Computed values

Crystal & Symmetry & Case & Method & Remark & Result \\
\hline
trigonal Ru-Co compound RuCo₃ & P-3m1 & (10-10)-oriented surface, 4.4 Å thick film & HSE06 hybrid DFT & - & density of states within about 0.2 eV of the Fermi level 0.359 states/eV per atom; spin polarisation near the Fermi level -21.96 %; largest spin moment on one atom 2.199 μB \\
cubic Sc-Co-Ga compound ScCoGa₃ & Pm-3m & - & r2SCAN meta-GGA & - & density of states within about 0.4 eV of the Fermi level 0.440 states/eV per atom \\
cubic Ti-Ni compound TiNi₇ & Fm-3m & neutral point defect Ti_Ni (next to 12 Ni), supercell size: 32 atoms, chemical potential limit: Ti-rich & HSE06 hybrid DFT & doubtful: it includes the strain energy of another functional's geometry & defect formation energy -2.58 eV \\
Fe5Pt6Ni & Cmmm & neutral Fe vacancy (site 1 of 3), 36-atom cell, from the pure elements & r²SCAN+rVV10 & doubtful: it includes the strain energy of another functional's geometry & defect formation energy 1.98 eV \\